DFT results

Q: What does hybrid DFT (HSE06) give for TlSe-type TlS (301) (terminated by S over 2 Tl, from the bulk band edges)?
A: The ionization energy is 5.00 eV.

Q: What does hybrid DFT (HSE06) give for rock-salt MgSe (100) (terminated by MgSe over MgSe, from the bulk band edges)?
A: The ionization energy is 5.69 eV.

Q: What does hybrid DFT (HSE06) give for trigonal Ga2NiSe4 (0001) (P-3m1, No. 164) (terminated by Se over Ga, from the bulk band edges)?
A: The ionization energy is 5.25 eV.

Q: What does hybrid DFT (HSE06) give for orthorhombic Ga2MnTeO8 (010) (Cmmm, No. 65) (terminated by 2 O over MnGa2TeO4, from the bulk band edges)?
A: The ionization energy is 8.80 eV.